Calculated properties

When HfNbP (#189) is calculated with DFT-PBEsol, the heat of formation is -1.0 eV per atom.
We ran DFT-PBEsol on Ga4NP2As (#160) (remark: without LO-TO splitting) and found that its top zone-centre optical mode is 581 cm^-1.
When ordered Cd0.5Mg0.5S0.5Se0.5 (#8) is calculated with DFT-PBEsol (remark: without LO-TO splitting), the top zone-centre optical mode is 325 cm^-1.
When VPd2Zn (#123) is calculated with PET-OMat-S (machine-learned potential), the bulk elastic modulus is 164 GPa.